Calculations on a (110) film of YInBi2 (about 9 Å thick, with Sc for the outermost Y) with LDA yield a work function φ of 4.17 eV.

Calculations on the (001) surface plane of cubic CoPSe (P213) (5.5-Å-thick slab) with r2SCAN+rVV10 yield a work function φ of 4.90 eV.

With HSE06, we obtain for the (110) surface plane of monoclinic Zn2Cu4Y3 (C2/m) (7.8-Å-thick slab) a work function φ of 3.46 eV.

With LDA, we obtain for the (11-20) surface of Au3Zn (P-6m2) (7.3 Å film) a work function φ of 4.74 eV.

Calculations on the (100) surface plane of orthorhombic WTi5Ge2Si2 (Cmmm) (7.1-Å-thick slab) with r2SCAN yield a work function φ of 3.88 eV.

With PBEsol, we obtain for the (010) surface plane of orthorhombic Al4CuAg2 (Imm2) (9.6-Å-thick slab) a work function φ of 4.41 eV.

With N12, we obtain for the (10-10) surface of Y3Au5 (P-62m) (6.3 Å film) a work function φ of 3.27 eV.

With MS1, we obtain for a (001) film of IrNiO4 (about 10 Å thick (on the ordered crystal's own axes)) (remark: doubtful) a work function φ of 5.98 eV.